Computed values

r2SCAN predicts that YPt (Pm-3m) has a width of the hyperbolic range of photon energy of 0.00 eV, a chroma C* of 17, a lightness L* of 75, a redness a* of -2, a yellowness b* of 17 and a least plasma energy over polarisations of 7.08 eV.

r2SCAN gives NaV2ReO9 (P4/n) a volume of 15 Å³ per atom.